Simulation summary

Compound & Space group & experiment & Method & Result \\
\hline
molybdenum chloride MoCl4 & P-31m, trigonal & MoCl4 (α, P-31c): density = 3.192 g/cm³ & r2SCAN+U+rVV10 & energy above the convex hull 5 meV atom⁻¹; density ρ 3.14 g/cm³ \\
potassium beryllium fluoride K2Be2F7 & C2/m, monoclinic & - & r2SCAN & NN Be–F separation 1.50 Å; NN K–F separation 2.65 Å \\
LaMg2VN4 & Pmn21 & - & r2SCAN & elastic modulus c11 189 GPa; elastic modulus c12 113 GPa; elastic modulus c13 105 GPa; elastic modulus c22 147 GPa; elastic modulus c23 74.3 GPa; elastic modulus c33 209 GPa \\
Fe4OF6 & P4_2/nmc, tetragonal & - & HSE06 & max abs(m) in Fe atomic spheres 3.46 μ_B \\